When the etch step ClF3(g) → ClF (near the surface, with no covalent bond to it) + F (on 1 Ge) + F (on 1 Si) (ClF3 breaking its Cl-F bond) on bare Si₀.₅Ge₀.₅(100) in the p(2×2) buckled-dimer reconstruction (1.22 nm² cell) is calculated with HSE06-D3(BJ)//r2SCAN+rVV10 (remark: its k-points omit Γ, so the gap may be too wide; one random arrangement of the alloy), the calculated initial thin-slab band gap including surface states is 0.92 eV, the highest occupied level of the slab relative to the vacuum level before reaction is -5.43 eV and the slab LUMO energy vs. vacuum before the reaction step is -4.51 eV.
We ran HSE06-D3(BJ)//r2SCAN+rVV10 on the etch step ClF3(g) → ClF2 (on 1 O) + F (on 1 Zr) (ClF3 breaking its Cl-F bond) on bare monoclinic ZrO2(-111) (1.33 nm² cell) (remark: other bonds change too) and found that its calculated E_gap (thin slab, incl. surface states, TS) is 3.87 eV.
When the etch step (*O)SiF3 + ClF3(g) → *OClF2 + SiF4(g) (ClF3 breaking the last Si-O back bond; once the site has reacted with 2 HF) on α-cristobalite SiO₂(101) surface with 4.9 single silanols/nm² (1.63 nm² cell) is calculated with HSE06-D3(BJ)//r2SCAN+rVV10 (remark: the saddle covers only a later part of the step), the calculated E_gap (thin slab, incl. surface states, TS) is 4.40 eV.
We ran r2SCAN+rVV10 on the etch step (*N)Si(OH)3 + H2O(g) + H2O(g) → *NH + H2O(g) + Si(OH)4(g) (H2O breaking the last Si-N back bond, with a second H2O as the proton's relay; once the site has reacted with 2 H2O) on amorphous Si3N4 with 4.3 NH2 and 4.3 NH per nm² (at the Si that starts bonded to O at 1.62, O at 1.64, O at 1.64 and N at 1.75 Å, whose 1.75 Å bond breaks, 1.16 nm² cell) (remark: its edge-sharing tetrahedra may be unusually reactive; one patch of a glass that a learned potential made; one site of one small amorphous model; the surface is metastable, as it has a lower form) and found that its calculated thin-slab band gap including surface states after the reaction step and removal of any gaseous product is 3.86 eV.
When the etch step (*Ge)GeF3 + HF(g) + NH3(g) → *GeH + GeF4(g) + NH3(g) (HF breaking the last Ge-Ge back bond, with NH3 as the proton's relay; once the site has reacted with 2 HF) on Ge(111), with one H on each top Ge atom (1.25 nm² cell) is calculated with HSE06-D3(BJ)//r2SCAN+rVV10 (remark: its k-points omit Γ, so the gap may be too wide; the saddle covers only a later part of the step), the calculated E_gap (thin slab, incl. surface states, TS) is 1.32 eV.
We ran HSE06-D3(BJ)//r2SCAN+rVV10 on the reaction Br* + H* → HBr(g) (recombinative desorption) at two neighbouring top atoms (C-Br and C-H) on otherwise hydrogen-covered diamond (111) surface (0.88 nm² cell) (remark: a structure isn't fully relaxed; its k-points omit Γ, so the gap may be too wide) and found that its calculated thin-slab band gap including surface states after the reaction and removal of any gaseous product is 2.77 eV, its position of the slab's highest filled level on the vacuum scale following the reaction and release of any volatile product is -4.34 eV and its lowest unoccupied energy level of the product slab with respect to vacuum, without any gaseous by-product is -1.57 eV.
We ran HSE06-D3(BJ)//r2SCAN+rVV10 on the etch step (*Si)2(*SiH)Si• + SF4(g) → (*Si)2(*SiH)SiF + SF3(g) (the dangling bond taking F from SF4) on H-terminated Si(100)-(2×1) (one H per dimer atom) (1.18 nm² cell) (remark: a structure isn't fully relaxed; its k-points omit Γ, so the gap may be too wide) and found that its calculated thin-slab band gap including surface states after the reaction step and removal of any gaseous product is 2.09 eV, its highest occupied orbital energy ε_HOMO of the slab relative to E_vac (post-step, any volatile product removed) is -5.70 eV and its vacuum-aligned lowest unoccupied level of the product slab, free of gaseous products is -3.62 eV.
When the reaction O-H* + BH3 → O-BH2* + H2 (first ligand exchange) on hydroxylated monoclinic HfO₂(1̄11) surface bearing 2.3 terminal OH and 2.3 bridging OH per nm² (1.31 nm² cell) is calculated with HSE06-D3(BJ)//r2SCAN+rVV10, the calculated band gap of the thin slab before the reaction step (surface states included) is 5.93 eV, the highest occupied level of the slab relative to the vacuum level before the reaction is -7.76 eV and the energy of the slab's lowest unoccupied state relative to the vacuum level before reaction is -1.83 eV.
When the reaction PH2C(CH3)3(g) → PHC(CH3)3* + H* (dissociative adsorption) at the two atoms of one dimer (bare As and bare As) on β phase of the c(4×4) reconstruction of clean AlAs(001) (the dimer is the middle one of its block, 1.28 nm² cell) is calculated with HSE06-D3(BJ)//r2SCAN+rVV10 (remark: its k-points omit Γ, so the gap may be too wide), the calculated band gap of the thin slab before the reaction step (surface states included) is 1.64 eV, the highest occupied level of the slab relative to the vacuum level before the reaction is -5.55 eV, the energy of the slab's lowest unoccupied state relative to the vacuum level before reaction is -3.92 eV and the calculated energy gap of the thin slab including surface states at the reaction's saddle point is 1.27 eV.
We ran r2SCAN+rVV10 on the etch step *OH + *OH → *O + H2O(g) (H2O forming from OH and a neighbouring OH; once the site has reacted with 2 HCl) on clean bixbyite-type In₂O₃(111) (1.78 nm² cell) and found that its calculated E_gap (thin slab, incl. surface states, TS) is 1.41 eV and its calculated thin-slab band gap including surface states after the reaction step and removal of any gaseous product is 1.39 eV.
We ran HSE06-D3(BJ)//r2SCAN+rVV10 on the reaction Sb(CH3)3(g) → Sb(CH3)2* + CH3* (dissociative adsorption; Sb(CH3)2 goes to the P atom and CH3 to the In atom) at two top atoms that face each other across a trough (bare In and bare P) on pristine (110) facet of InP (1.47 nm² cell) (remark: its k-points omit Γ, so the gap may be too wide) and found that its calculated band gap of the thin slab before the reaction step (surface states included) is 2.37 eV, its highest occupied level of the slab relative to the vacuum level before the reaction is -5.83 eV, its energy of the slab's lowest unoccupied state relative to the vacuum level before reaction is -3.46 eV, its calculated energy gap of the thin slab including surface states at the reaction's saddle point is 2.08 eV and its calculated thin-slab band gap including surface states with the products adsorbed is 2.29 eV.
We ran r2SCAN+rVV10 on the etch step *PH2 + *PH → *P + PH3(g) (PH3 forming from PH2 and a neighbouring PH; once the site has reacted with 3 HCl) on bare GaP(110) slab (1.25 nm² cell) (remark: its k-points omit Γ, so the gap may be too wide; the initial surface may have a lower form) and found that its calculated initial thin-slab band gap including surface states is 1.82 eV.
When the reaction O-H* + ZrBr4 → O-ZrBr3* + HBr (first ligand exchange) on (0001) surface of α-Al₂O₃, hydroxylated with 15.3 bridging OH per nm² (1.37 nm² cell) is calculated with HSE06-D3(BJ)//r2SCAN+rVV10, the calculated band gap of the thin slab before the reaction step (surface states included) is 5.65 eV, the highest occupied level of the slab relative to the vacuum level before the reaction is -6.32 eV, the energy of the slab's lowest unoccupied state relative to the vacuum level before reaction is -0.67 eV, the calculated thin-slab band gap including surface states after the reaction and removal of any gaseous product is 4.99 eV, the position of the slab's highest filled level on the vacuum scale following the reaction and release of any volatile product is -7.79 eV and the lowest unoccupied energy level of the product slab with respect to vacuum, without any gaseous by-product is -2.80 eV.
When the etch step HF(g) → F (on 1 Cu) + H (on 1 O), with the surface's Cu-Cu, Cu-Cu and Cu-Cu formed, and Cu-Cu, Cu-Cu, Cu-Cu, Cu-Cu, Cu-Cu and Cu-Cu parted (HF splitting its H-F bond, starting over Cu and O) on bare Cu₂O(111) slab (1.24 nm² cell) is calculated with HSE06-D3(BJ)//r2SCAN+rVV10 (remark: the starting surface has a lower form; the surface is metastable, as it has a lower form), the calculated initial thin-slab band gap including surface states is 2.05 eV, the highest occupied level of the slab relative to the vacuum level before reaction is -5.84 eV, the slab LUMO energy vs. vacuum before the reaction step is -3.79 eV and the calculated band gap of the thin slab with adsorbed products, including surface states is 2.04 eV.
We ran HSE06-D3(BJ)//r2SCAN+rVV10 on the etch step *AsH2 + *AsH → *As + AsH3(g) (AsH3 forming from AsH2 and a neighbouring AsH; once the site has reacted with 3 HCl) on bare In0.5Ga0.5As(110) (1.46 nm² cell) (remark: its k-points omit Γ, so the gap may be too wide; the alloy is an ordered stand-in; the saddle covers only a later part of the step) and found that its calculated E_gap (thin slab, incl. surface states, TS) is 1.99 eV.
We ran HSE06-D3(BJ)//r2SCAN+rVV10 on the etch step *Al + *OH + HCl(g) + H2O(g) → *Al-Cl + H2O(g) + H2O(g) (HCl turning OH into H2O, with H2O as the proton's relay) on OH/H₂O-terminated AlN(0001) (3:1 ratio, all topmost Al sites occupied) (1.00 nm² cell) (remark: one edge is a state of the slab's back; the polar slab has an unscreened field; the surface is metastable, as it has a lower form) and found that its calculated initial thin-slab band gap including surface states is 4.01 eV, its highest occupied level of the slab relative to the vacuum level before reaction is -7.56 eV and its slab LUMO energy vs. vacuum before the reaction step is -3.55 eV.
When the etch step *GeF2 + *O + HF(g) + H2O(g) → *GeF2-F + *O-H + H2O(g) (HF splitting its H-F bond over GeF2 and O, with H2O as the proton's relay) on fluorinated rutile GeO2(110), with 5.6 terminal F and 5.6 bridging F per nm² (at a site with one Ge that starts bonded to O at 1.84, O at 1.84, O at 1.86, O at 1.86, F at 1.92 and F at 1.92 Å, 1.07 nm² cell) is calculated with HSE06-D3(BJ)//r2SCAN+rVV10 (remark: other bonds change too; sensitive to the slab's thickness; the saddle covers only part of the step), the calculated E_gap (thin slab, incl. surface states, TS) is 4.04 eV.
We ran HSE06-D3(BJ)//r2SCAN+rVV10 on the reaction OH* + H2S → SH* + H2O (surface group's replacement) on amorphous InGaZnO4 with 6.9 OH per nm² (1.16 nm² cell) (remark: one patch of a glass that a learned potential made; other bonds change too) and found that its calculated thin-slab band gap including surface states after the reaction and removal of any gaseous product is 3.31 eV, its position of the slab's highest filled level on the vacuum scale following the reaction and release of any volatile product is -7.16 eV and its lowest unoccupied energy level of the product slab with respect to vacuum, without any gaseous by-product is -3.85 eV.
When a neutral S atom on Si's site in H-terminated Si(001)-(2×1) slab with both in-plane lattice constants changed by −3.0% (2.22 nm² cell) is calculated with HSE06-D3(BJ)//r2SCAN+rVV10 (remark: a carrier lies partly on the slab's underside; includes a rearrangement of the surface; its electronic state is in doubt; its k-points omit Γ, so the gap may be too wide), the calculated gap of the thin slab with its surface states (with S in the ninth atomic layer) is 0.38 eV, the highest occupied level of the slab (with S in the ninth atomic layer, relative to vacuum) is -3.95 eV and the lowest unoccupied level of the slab (with S in the ninth atomic layer, relative to vacuum) is -3.57 eV.
We ran HSE06-D3(BJ)//r2SCAN+rVV10 on the etch step *OH + *OH → *O + H2O(g) (H2O forming from OH and a neighbouring OH; once the site has reacted with 2 HF) on bare β-Ga2O3(010) (1.37 nm² cell) (remark: the initial surface may have a lower form; the surface is metastable, as it has a lower form) and found that its calculated initial thin-slab band gap including surface states is 2.96 eV, its highest occupied level of the slab relative to the vacuum level before reaction is -7.17 eV and its slab LUMO energy vs. vacuum before the reaction step is -4.20 eV.
When the etch step (*N)(*O)2SiF + H2O(g) → (*N)(*O)SiF(OH) + *OH (H2O breaking the Si-O back bond) on Si₂N₂O (amorphous, surface groups per nm²: 1.7 NH₂, 3.4 OH, 3.4 NH) (at the Si that starts bonded to F at 1.59, O at 1.62, O at 1.62 and N at 1.70 Å, whose 1.62 Å bond breaks, 1.18 nm² cell) is calculated with HSE06-D3(BJ)//r2SCAN+rVV10 (remark: its edge-sharing tetrahedra may be unusually reactive; one patch of a glass that a learned potential made; one site of one small amorphous model; the surface is metastable, as it has a lower form), the calculated band gap of the thin slab with adsorbed products, including surface states is 5.32 eV.
When the reaction AsH3(g) → AsH2* + H* (dissociative adsorption; AsH2 goes to the Ga atom and H to the N atom) at two bonded surface atoms (bare Ga and bare N) on clean GaN(11-20) (1.14 nm² cell) is calculated with HSE06-D3(BJ)//r2SCAN+rVV10 (remark: its k-points omit Γ, so the gap may be too wide), the calculated band gap of the thin slab before the reaction step (surface states included) is 3.94 eV, the highest occupied level of the slab relative to the vacuum level before the reaction is -6.65 eV, the energy of the slab's lowest unoccupied state relative to the vacuum level before reaction is -2.70 eV, the calculated energy gap of the thin slab including surface states at the reaction's saddle point is 3.17 eV and the calculated thin-slab band gap including surface states with the products adsorbed is 3.18 eV.
We ran HSE06-D3(BJ)//r2SCAN+rVV10 on the etch step (*AsH)(*F)GaF2 → the surface without it + GaF3(g) (GaF3 leaving; once the site has reacted with 3 HF) on bare GaAs(110) slab (1.35 nm² cell) (remark: its k-points omit Γ, so the gap may be too wide) and found that its calculated initial thin-slab band gap including surface states is 2.10 eV, its highest occupied level of the slab relative to the vacuum level before reaction is -6.24 eV, its slab LUMO energy vs. vacuum before the reaction step is -4.14 eV, its calculated thin-slab band gap including surface states after the reaction step and removal of any gaseous product is 2.06 eV, its highest occupied orbital energy ε_HOMO of the slab relative to E_vac (post-step, any volatile product removed) is -5.41 eV and its vacuum-aligned lowest unoccupied level of the product slab, free of gaseous products is -3.35 eV.